Simulation summary

| Compound | Space group | Case | Functional | Remark | Result | expt. |
|---|---|---|---|---|---|---|
| Zr3NbC2N2 | R-3m | (11-20) surface, 8.1 Å film | HSE12 | - | work function 2.81 eV | - |
| ScTiRu6B | F-43m | - | r²SCAN | - | density of states within about 0.4 eV of the Fermi level 1.137 states/eV per atom; energy of mixing from Sc2Ru6B and Ti2Ru6B in the Fm-3m structure 9.624 meV/atom | - |
| K₃NiO₂ | No. 136 | (100) face, 9.0-Å-thick slab | r²SCAN | - | electron affinity 1.57 eV | - |
| HgTe₅Zn₄ | No. 44 | (100) face, 8.7-Å-thick slab | HSE03 | - | calculated smallest direct gap 2.117 eV | - |
| Cu₃In | No. 139 | (100) face, 5.7-Å-thick slab | HSE | doubtful | density of states within about 0.2 eV of the Fermi level 0.361 states/eV per atom | - |
| Ca5In | P4/mmm | neutral Ca vacancy (site 3 of 3), 24-atom cell | HISS | - | density of states within about 0.4 eV of the Fermi level 0.711 states/eV per atom | - |
| Ga5AlP2Sb4 | P1 | neutral P-on-Sb antisite (next to 4 Ga), 24-atom cell | r²SCAN | - | mean outward shift of the defect site's first shell of neighbours -0.184 Å; largest shift of a host atom 0.202 Å | - |
| Fe₃Ga₃Mn₂ | No. 47 | neutral interstitial C (Cᵢ), 32-atom simulation cell, with respect to the elemental phases | r²SCAN | - | formation energy 0.47 eV | - |
| Ge₂IrLaSi | No. 107 | (100) face, 8.8-Å-thick slab | HSE | - | calculated band gap 0.00 eV | - |
| L12 TiIr3 | Pm-3m | W substituting for Ir, 8.33% W | HSE | - | density of states within about 0.4 eV of the Fermi level 0.384 states/eV per atom | - |
| copper indium ditelluride | No. 122 | Ti substitutional on In (TiIn), substituted fraction x = 1/10 | GGA-PBEsol | - | substitution energy 0.16 eV | - |
| Co₆Fe₅Si | No. 71 | (001) face, 11.8-Å-thick slab | HSE12s | - | net magnetic moment 2.18 μB/atom | - |
| Au₂Cu₃Pt | No. 12 | - | SOGGA | - | density of states within about 0.4 eV of the Fermi level 0.319 states/eV per atom | - |
| AlCNNb | No. 156 | - | r²SCAN | - | density of states within about 0.4 eV of the Fermi level 0.160 states/eV per atom | - |
| Cu₅Sn | No. 65 | (100) face, 7.6-Å-thick slab | HSE | - | calculated band gap 0.00 eV | bulk Cu5Sn (phase not stated): band gap 0 eV (metallic, no gap) |
| Ag₂CdS₃SeSn | No. 8 | Pb substitutional on Ag (PbAg), substituted fraction x = 1/8 | r²SCAN+rVV10 | - | calculated widest gap near the Fermi level 0.602 eV; calculated gap between filled and empty levels 0.000 eV | - |
| B₆Ta₂W | No. 166 | - | MACE-MPA-0 (machine-learned potential) | - | formation energy -0.50 eV/atom | - |
| GaHfV | No. 139 | W substitutional on vanadium (W_V), substituted fraction x = 1/10 | GGA-PBEsol | - | density of states within about 0.4 eV of the Fermi level 0.827 states/eV per atom | - |
| Cl₂F₄Rb₂W | No. 12 | (010) face, 9.2-Å-thick slab | GGA-PBEsol | - | density of states within about 0.2 eV of the Fermi level 1.206 states/eV per atom | - |
| AuCu₂Zn | No. 25 | - | r²SCAN+SOC | - | density of states within about 0.2 eV of the Fermi level 0.267 states/eV per atom; mean Fermi velocity 10.16 10⁵ m/s | - |
| V5Rh4Pd | P4/mmm | - | OFR2 | - | density of states within about 0.4 eV of the Fermi level 1.059 states/eV per atom | - |
| CdMnNbO₆Zn | No. 1 | - | HSE | - | formation energy -1.92 eV/atom | - |
| Ni2AgSi | P4/mmm | - | GGA-PBEsol | - | formation energy -0.32 eV/atom | - |
| Au₂Ba₇In₂ | No. 12 | - | HSE | doubtful: the average over energy may be far from the value at the Fermi level itself, and can even change the other way | density of states within about 0.4 eV of the Fermi level 0.875 states/eV per atom | - |
| Te₈Ti₃V | No. 166 | neutral Ti vacancy (Vac_Ti), 24-atom supercell | rVV10 | - | density of states within about 0.4 eV of the Fermi level 0.629 states/eV per atom; spin polarisation near the Fermi level 21.40 %; net spin moment of the cell 2.388 μB; largest spin moment on one atom 1.480 μB | - |
| Co₂Ni₄Zr | No. 139 | (101) face, 11.0-Å-thick slab | HSE | - | net magnetic moment 0.85 μB/atom | - |
| Ac4CoCl5 | Immm | (100) surface, 6.0 Å film | r²SCAN+rVV10 | - | density of states within about 0.2 eV of the Fermi level 0.156 states/eV per atom | - |
| N₇NbTi₃Zr₃ | No. 8 | C substitutional on N (CN) (site 1 of 7), substituted fraction x = 1/21 | HISS | - | density of states within about 0.4 eV of the Fermi level 0.302 states/eV per atom | - |
| Co₂Pt₃ | No. 139 | (110) face, 3.8-Å-thick slab | MEAM (force field) | - | surface energy 2.30 J/m2 | - |
| TiW | No. 139 | Hf substitutional on Ti (HfTi) (14-fold site), substituted fraction x = 1/16 | WC | doubtful: it includes the strain energy of another functional's geometry | substitution energy 0.39 eV | - |
| Ba₂Ca₃Sr₂ | No. 166 | neutral Ca-on-Ba antisite (CaBa), 28-atom simulation cell, with respect to the elemental phases | PET-MAD-S 1.6 (machine-learned potential) | - | formation energy 0.04 eV | - |
| Ta4WMo | P4/mmm | (110) surface, 9.1 Å film | HSE | - | work function 4.87 eV | - |